DFT results

## Mg6Pt2Ag (space group P-3m1), (10-10) surface, 15.9 Å film
GGA-PBEsol results
γ$_{surf}$: 1.05 J m⁻²

## AuBiO$_{2}$ (space group P2$_{1}$/m, No. 11), (010) slab, t$_{film}$ = 10.9 Å
GGA-PBEsol results
γ$_{surf}$: 0.45 J m⁻²

## InGaAs$_{2}$ (space group R$\bar{3}$m, No. 166), (11$\bar{2}$0) slab, t$_{film}$ = 3.9 Å
r²SCAN results
γ$_{surf}$: 0.39 J m⁻²

## RhCu$_{3}$ (space group I4/mmm, No. 139), (100) slab, t$_{film}$ = 7.3 Å
r²SCAN+SOC results
γ$_{surf}$: 1.95 J m⁻²

## Cu$_{2}$AlBSe$_{4}$ (space group I$\bar{4}$, No. 82), (100) slab, t$_{film}$ = 5.4 Å
GGA-PBEsol results
remark: doubtful: the cells may differ in a second way, such as a distortion that only some of them made, so their differences needn't come from the stated change
γ$_{surf}$: 0.76 J m⁻²

## Li$_{3}$AcBi$_{2}$ (space group P$\bar{3}$m1, No. 164), (11$\bar{2}$0) slab, t$_{film}$ = 7.1 Å
HSE results
γ$_{surf}$: 0.70 J m⁻²

## Sn5BiSe6 (space group C2/m), (010) surface, 12.4 Å film
HSE12 results
remark: doubtful: it includes the strain energy of another functional's geometry
γ$_{surf}$: 0.17 J m⁻²

## V$_{2}$O$_{3}$ (vanadium sesquioxide) (space group R$\bar{3}$, No. 148), (11$\bar{2}$0) slab, t$_{film}$ = 7.2 Å
PET-OMat-S (machine-learned potential) results
γ$_{surf}$: 1.29 J m⁻²

## LaRhSi2 (space group P21/m), (100) surface, 8.8 Å film
optB88-vdW results
remark: doubtful: it includes the strain energy of another functional's geometry
γ$_{surf}$: 1.34 J m⁻²

## MgZn$_{3}$SSe$_{3}$ (space group Cm, No. 8), (010) slab, t$_{film}$ = 6.0 Å
r²SCAN+D4 results
γ$_{surf}$: 0.56 J m⁻²

## orthorhombic lanthanum vanadite, (100) slab, t$_{film}$ = 5.5 Å
PET-OMat-S (machine-learned potential) results
remark: not the ground state
γ$_{surf}$: 1.06 J m⁻²

## Y$_{3}$RuAu$_{2}$ (space group P4/mmm, No. 123), (110) slab, t$_{film}$ = 9.8 Å
r²SCAN results
γ$_{surf}$: 1.24 J m⁻²

## Ti$_{6}$Ta$_{2}$Mo (space group P$\bar{3}$, No. 147), (0001) slab, t$_{film}$ = 8.4 Å
PET-OMat-S (machine-learned potential) results
γ$_{surf}$: 1.96 J m⁻²

## ScPd6Ga2 (space group C2/m), (010) surface, 6.7 Å film
PET-OMat-S (machine-learned potential) results
remark: doubtful: the cells may differ in a second way, such as a distortion that only some of them made, so their differences needn't come from the stated change
γ$_{surf}$: 1.06 J m⁻²

## TiNiP (space group Pnma, No. 62), (001) slab, t$_{film}$ = 13.7 Å
r²SCAN results
γ$_{surf}$: 2.33 J m⁻²

## FeNi$_{2}$ (space group I4/mmm, No. 139), (110) slab, t$_{film}$ = 5.2 Å
WC results
remark: doubtful: it includes the strain energy of another functional's geometry
γ$_{surf}$: 2.93 J m⁻²

## Al$_{8}$Si (space group I4/mmm, No. 139), (101) slab, t$_{film}$ = 14.4 Å
GGA-PBEsol results
γ$_{surf}$: 1.13 J m⁻²

## FeZn$_{2}$ (space group I4/mmm, No. 139), (110) slab, t$_{film}$ = 7.3 Å
GGA-PBEsol results
γ$_{surf}$: 1.64 J m⁻²

## BSi$_{2}$P (space group I$\bar{4}$2d, No. 122), (110) slab, t$_{film}$ = 5.3 Å
LDA results
remark: doubtful: it includes the strain energy of another functional's geometry
γ$_{surf}$: 1.88 J m⁻²

## CdHgOSe (space group Pca2$_{1}$, No. 29), (100) slab, t$_{film}$ = 13.4 Å
GGA-PBEsol results
γ$_{surf}$: 0.36 J m⁻²

## SrNi$_{4}$In$_{2}$ (space group I4/mcm, No. 140), (100) slab, t$_{film}$ = 7.8 Å
SevenNet-0 (machine-learned potential) results
γ$_{surf}$: 0.95 J m⁻²

## InGa2P2Sb (space group Imm2), (100) surface, 8.1 Å film
r²SCAN results
γ$_{surf}$: 0.56 J m⁻²

## TiMoSi (space group Pnma, No. 62), (001) slab, t$_{film}$ = 4.0 Å
HISS results
remark: doubtful: it includes the strain energy of another functional's geometry
γ$_{surf}$: 2.93 J m⁻²

## V2Ru (space group P-3m1), (10-10) surface, 10.7 Å film
HSE12s results
remark: doubtful: it includes the strain energy of another functional's geometry
γ$_{surf}$: 2.92 J m⁻²

## CoNiInSb (space group P21), (100) surface, 19.4 Å film
r²SCAN-L results
remark: doubtful: it includes the strain energy of another functional's geometry
γ$_{surf}$: 0.42 J m⁻²

## ZnSnAsSb (space group Cc, No. 9), (010) slab, t$_{film}$ = 4.3 Å
PET-OMAD-S (machine-learned potential) results
γ$_{surf}$: 0.49 J m⁻²

## In5PAs4 (space group Imm2), (100) surface, 8.6 Å film
WC results
remark: doubtful: it includes the strain energy of another functional's geometry
γ$_{surf}$: 0.57 J m⁻²

## Ti$_{5}$TaN$_{6}$ (space group C2/m, No. 12), (010) slab, t$_{film}$ = 4.5 Å
HSE results
remark: doubtful: it includes the strain energy of another functional's geometry
γ$_{surf}$: 2.84 J m⁻²

## LaO (lanthanum monoxide) (space group I$\bar{4}$3m, No. 217), (110) slab, t$_{film}$ = 10.5 Å
MACE-MPA-0 (machine-learned potential) results
γ$_{surf}$: 0.46 J m⁻²

## La$_{2}$Pd$_{6}$Zn (space group P$\bar{3}$m1, No. 164), (10$\bar{1}$1) slab, t$_{film}$ = 7.6 Å
HSE results
remark: doubtful: it includes the strain energy of another functional's geometry
γ$_{surf}$: 1.21 J m⁻²

## BaPdSi$_{3}$ (space group I4mm, No. 107), (100) slab, t$_{film}$ = 4.4 Å
LDA results
remark: doubtful: it includes the strain energy of another functional's geometry
γ$_{surf}$: 1.04 J m⁻²

## TaO (space group Pm-3m), (110) surface, 12.8 Å film
HISS results
remark: doubtful: it includes the strain energy of another functional's geometry
γ$_{surf}$: 3.09 J m⁻²